DFT results

compound	system	functional	remark	result
amorphous In-Ga-Zn oxide (In:Ga:Zn = 3:2:1)	O atom (bonded to 1 In, 1 Ga and 1 Zn at 1.84 to 2.05 Å), defect-free, quenched sample 6	HSE06 on r²SCAN geometries	such values missed their lab check; a learned potential made the glass	quadrupole coupling C_Q of ¹⁷O 5.56 MHz
non-crystalline In–Ga–Zn oxide with [In]:[Ga]:[Zn] = 2:1:3	O atom (bonded to 2 In, 1 Ga and 1 Zn; to 1 In, 1 Ga and 1 Zn without the defect; 2.90 Å from the defect) at interstitial H (charge -1; as H on metal; nearest metals Ga at 1.6 Å, Zn at 1.9 Å, Zn at 3.1 Å, In at 3.2 Å and In at 3.3 Å)	LAK on r²SCAN geometries	such values missed their lab check; a learned potential made the glass; usually not the lowest form at this charge; includes a lasting rearrangement of the glass	quadrupole coupling C_Q of ¹⁷O 1.93 MHz
amorphous indium-gallium oxide (3:1 In:Ga)	O atom (bonded to 3 In and 1 Ga; 3.78 Å from the defect) at an O vacancy holding one H (charge -1; as H on metal; the missing O was bonded to 3 In and 1 Ga; nearest metals In at 1.9 Å, In at 2.0 Å, Ga at 2.1 Å, In at 2.7 Å and Ga at 3.7 Å)	HSE06 on r²SCAN geometries	such values missed their lab check; a learned potential made the glass; it may ionize in a larger cell; metals trap two of the electrons, and in HSE06 such forms are almost never as stable as charge +1	quadrupole coupling C_Q of ¹⁷O -2.17 MHz
amorphous In-Zn oxide (In:Zn = 2:1)	O atom (bonded to 4 In; 3.55 Å from the defect) at two interstitial H from a split H2 (charge 0; as one H on metal and a hydroxyl; the metals nearest to either H are Zn at 1.6 Å, Zn at 2.4 Å, In at 2.5 Å, Zn at 2.6 Å and In at 2.7 Å)	r²SCAN	such values missed their lab check; a learned potential made the glass	quadrupole coupling C_Q of ¹⁷O 3.34 MHz; field-gradient asymmetry η 0.58
non-crystalline In–Ga–Zn oxide with [In]:[Ga]:[Zn] = 3:1:1	O atom (bonded to 2 In and 1 Ga at 1.81 to 2.10 Å), defect-free, melt-quenched sample 8	r²SCAN	such values missed their lab check; a learned potential made the glass	quadrupole coupling C_Q of ¹⁷O 6.15 MHz; field-gradient asymmetry η 0.26
non-crystalline In–Ga–Zn oxide with [In]:[Ga]:[Zn] = 1:2:1	O atom (bonded to 1 In, 2 Ga and 1 Zn; to 1 In, 1 Ga and 1 Zn without the defect; 2.60 Å from the defect) at interstitial H (charge -1; as H on metal; nearest metals Ga at 1.6 Å, Ga at 1.8 Å, Ga at 2.8 Å, In at 3.0 Å and Ga at 3.2 Å)	LAK on r²SCAN geometries	such values missed their lab check; a learned potential made the glass; usually not the lowest form at this charge	quadrupole coupling C_Q of ¹⁷O 1.01 MHz
amorphous indium-zinc oxide (1:2 In:Zn)	O atom (bonded to 2 In and 2 Zn at 1.87 to 2.17 Å), defect-free, melt-quenched sample 4	HSE06 on r²SCAN geometries	such values missed their lab check; a learned potential made the glass	quadrupole coupling C_Q of ¹⁷O 0.93 MHz
low-density a-InGaZnO4 (ρ = 4.75 g/cm³)	O atom (bonded to 2 Ga and 1 Zn; 2.80 Å from the defect) at an O vacancy holding two H (charge 0; as two H on metals; the missing O was bonded to 1 In and 3 Zn; nearest metals Zn at 1.8 Å, In at 1.9 Å, Zn at 2.0 Å, Zn at 3.2 Å and Zn at 3.2 Å)	LAK on r²SCAN geometries	such values missed their lab check; a learned potential made the glass; includes a lasting rearrangement of the glass; the sign means little, as η is near 1	quadrupole coupling C_Q of ¹⁷O 4.38 MHz
amorphous indium-gallium oxide (2:1 In:Ga)	O atom (bonded to 4 In; 2.65 Å from the defect) at an O vacancy with one H 4.3 Å away (charge -1; as H on metal; the missing O was bonded to 2 In and 1 Ga; the metals nearest to the vacant site are In at 1.8 Å, In at 2.0 Å, In at 2.2 Å, In at 2.3 Å and In at 3.8 Å)	HSE06 on r²SCAN geometries	such values missed their lab check; a learned potential made the glass; it may ionize in a larger cell; metals trap two of the electrons, and in HSE06 such forms are almost never as stable as charge +1	quadrupole coupling C_Q of ¹⁷O -3.06 MHz
amorphous Ga-Zn oxide (Ga:Zn = 1:1)	O atom (bonded to 2 Ga and 2 Zn at 1.89 to 2.28 Å) (the lower in coupling of 2 such), defect-free, quenched sample 4	HSE06 on r²SCAN geometries	such values missed their lab check; a learned potential made the glass; the sign means little, as η is near 1	quadrupole coupling C_Q of ¹⁷O 3.12 MHz
amorphous indium-gallium oxide (1:5 In:Ga)	O atom (bonded to 1 In and 2 Ga; 3.77 Å from the defect) at interstitial H (charge -1; as a hydroxyl; nearest metals Ga at 2.4 Å, Ga at 2.7 Å, In at 2.7 Å, Ga at 2.8 Å and In at 3.2 Å)	LAK on r²SCAN geometries	such values missed their lab check; a learned potential made the glass; it may ionize in a larger cell; metals trap two of the electrons, and in HSE06 such forms are almost never as stable as charge +1	quadrupole coupling C_Q of ¹⁷O 3.57 MHz
amorphous In-Ga-Zn oxide (In:Ga:Zn = 2:3:1)	O atom (bonded to 2 In and 2 Ga; 3.27 Å from the defect) at an O vacancy (charge +2; the missing O was bonded to 1 In and 2 Ga; nearest metals Ga at 2.3 Å, Ga at 2.4 Å, In at 2.6 Å, Zn at 2.8 Å and Ga at 3.1 Å)	HSE06 on r²SCAN geometries	such values missed their lab check; a learned potential made the glass; includes a lasting rearrangement of the glass	quadrupole coupling C_Q of ¹⁷O 3.89 MHz
non-crystalline In2O3	O atom (bonded to 4 In; 3.28 Å from the defect) at interstitial H (charge +1; as a hydroxyl; nearest metals In at 2.6 Å, In at 2.7 Å, In at 3.1 Å, In at 3.3 Å and In at 3.4 Å)	HSE06 on r²SCAN geometries	such values missed their lab check; a learned potential made the glass; includes a lasting rearrangement of the glass	quadrupole coupling C_Q of ¹⁷O -2.00 MHz
non-crystalline In–Ga–Zn oxide with [In]:[Ga]:[Zn] = 5:1:6	O atom (bonded to 2 In and 2 Zn at 2.03 to 2.44 Å), defect-free, melt-quenched sample 7	r²SCAN	such values missed their lab check; a learned potential made the glass	quadrupole coupling C_Q of ¹⁷O -2.47 MHz; field-gradient asymmetry η 0.75
amorphous gallium-zinc oxide (2:1 Ga:Zn)	O atom (bonded to 3 Ga at 1.82 to 2.03 Å), defect-free, melt-quenched sample 3	HSE06 on r²SCAN geometries	such values missed their lab check; a learned potential made the glass; the sign means little, as η is near 1	quadrupole coupling C_Q of ¹⁷O 3.91 MHz
non-crystalline In–Ga–Zn oxide with [In]:[Ga]:[Zn] = 1:3:6	O atom (bonded to 1 In and 3 Zn; 2.58 Å from the defect) at interstitial H (charge -1; as H on metal; nearest metals Zn at 1.7 Å, Zn at 1.8 Å, Zn at 1.9 Å, Zn at 2.4 Å and Ga at 3.1 Å)	HSE06 on r²SCAN geometries	such values missed their lab check; a learned potential made the glass; usually not the lowest form at this charge; includes a lasting rearrangement of the glass	quadrupole coupling C_Q of ¹⁷O 2.43 MHz
non-crystalline In–Ga–Zn oxide with [In]:[Ga]:[Zn] = 1:4:1	O atom (bonded to 3 Ga at 1.86 to 1.89 Å), defect-free, melt-quenched sample 4	r²SCAN	such values missed their lab check; a learned potential made the glass	quadrupole coupling C_Q of ¹⁷O 5.76 MHz; field-gradient asymmetry η 0.44
amorphous gallium-zinc oxide (1:2 Ga:Zn)	O atom (bonded to 3 Ga; 2.68 Å from the defect) at an O vacancy holding two H (charge 0; as two H on metals; the missing O was bonded to 1 Ga and 3 Zn; nearest metals Zn at 2.0 Å, Ga at 2.2 Å, Zn at 2.3 Å, Zn at 2.3 Å and Ga at 3.3 Å)	r²SCAN	such values missed their lab check; a learned potential made the glass	quadrupole coupling C_Q of ¹⁷O 5.73 MHz; field-gradient asymmetry η 0.25
amorphous gallium-zinc oxide (1:5 Ga:Zn)	O atom (bonded to 1 Ga and 2 Zn; to 1 Ga and 3 Zn without the defect; 3.49 Å from the defect) at interstitial H (charge -1; as a hydroxyl; nearest metals Ga at 2.4 Å, Zn at 2.6 Å, Zn at 2.7 Å, Zn at 2.8 Å and Zn at 2.8 Å)	LAK on r²SCAN geometries	such values missed their lab check; a learned potential made the glass; metals trap two of the electrons, and in HSE06 such forms are almost never as stable as charge +1; includes a lasting rearrangement of the glass	quadrupole coupling C_Q of ¹⁷O 4.44 MHz
amorphous indium-gallium oxide (1:2 In:Ga)	O atom (bonded to 2 In and 2 Ga; 3.41 Å from the defect) at interstitial H (charge +1; as a hydroxyl; nearest metals Ga at 2.5 Å, In at 2.6 Å, Ga at 2.6 Å, In at 2.7 Å and In at 2.9 Å)	r²SCAN	such values missed their lab check; a learned potential made the glass	quadrupole coupling C_Q of ¹⁷O 1.17 MHz; field-gradient asymmetry η 0.68
amorphous indium-zinc oxide (1:5 In:Zn)	O atom (bonded to 3 In and 1 Zn at 1.96 to 2.31 Å), defect-free, melt-quenched sample 3	r²SCAN	such values missed their lab check; a learned potential made the glass	quadrupole coupling C_Q of ¹⁷O 1.79 MHz; field-gradient asymmetry η 0.61
non-crystalline Ga2O3	O atom (bonded to 3 Ga at 1.83 to 2.02 Å), defect-free, melt-quenched sample 5	r²SCAN	such values missed their lab check; a learned potential made the glass	quadrupole coupling C_Q of ¹⁷O 5.24 MHz; field-gradient asymmetry η 0.55
amorphous indium-zinc oxide (1:3 In:Zn)	O atom (bonded to 1 In and 3 Zn; 3.63 Å from the defect) at an O vacancy holding one H (charge -1; as H on metal; the missing O was bonded to 2 In and 1 Zn; nearest metals Zn at 1.9 Å, In at 2.1 Å, In at 2.2 Å, Zn at 2.6 Å and Zn at 2.9 Å)	r²SCAN	such values missed their lab check; a learned potential made the glass; it may ionize in a larger cell; metals trap two of the electrons, and in HSE06 such forms are almost never as stable as charge +1	quadrupole coupling C_Q of ¹⁷O 4.45 MHz; field-gradient asymmetry η 0.52
amorphous gallium-zinc oxide (5:1 Ga:Zn)	O atom (bonded to 2 Ga and 1 Zn; 3.76 Å from the defect) at interstitial H (charge -1; as a hydroxyl; nearest metals Ga at 2.4 Å, Ga at 2.6 Å, Zn at 2.6 Å, Ga at 2.7 Å and Zn at 2.9 Å)	HSE06 on r²SCAN geometries	such values missed their lab check; a learned potential made the glass; metals trap two of the electrons; includes a lasting rearrangement of the glass	quadrupole coupling C_Q of ¹⁷O 4.99 MHz
non-crystalline In–Ga–Zn oxide with [In]:[Ga]:[Zn] = 4:1:1	O atom (bonded to 2 In, 1 Ga and 1 Zn at 1.89 to 2.23 Å), defect-free, melt-quenched sample 7	r²SCAN	such values missed their lab check; a learned potential made the glass	quadrupole coupling C_Q of ¹⁷O -1.84 MHz; field-gradient asymmetry η 0.24
non-crystalline In–Ga–Zn oxide with [In]:[Ga]:[Zn] = 2:1:2	O atom (bonded to 1 In, 1 Ga and 2 Zn; 3.60 Å from the defect) at an O vacancy holding one H (charge -1; as H on metal; the missing O was bonded to 2 In and 1 Ga; nearest metals Ga at 1.6 Å, In at 1.6 Å, In at 2.8 Å, Ga at 3.2 Å and Zn at 3.5 Å)	LAK on r²SCAN geometries	such values missed their lab check; a learned potential made the glass; it may ionize in a larger cell; metals trap two of the electrons, and in HSE06 such forms are almost never as stable as charge +1; the sign means little, as η is near 1	quadrupole coupling C_Q of ¹⁷O -1.72 MHz
non-crystalline In–Ga–Zn oxide with [In]:[Ga]:[Zn] = 10:1:1	O atom (bonded to 3 In and 1 Ga; to 4 In without the defect; 2.27 Å from the defect) at an O vacancy holding two H (charge 0; as two H on metals; the missing O was bonded to 2 Ga and 1 Zn; nearest metals Ga at 1.6 Å, Ga at 2.1 Å, Zn at 2.1 Å, Ga at 3.2 Å and In at 3.5 Å)	r²SCAN	such values missed their lab check; a learned potential made the glass; includes a lasting rearrangement of the glass	quadrupole coupling C_Q of ¹⁷O -2.73 MHz; field-gradient asymmetry η 0.06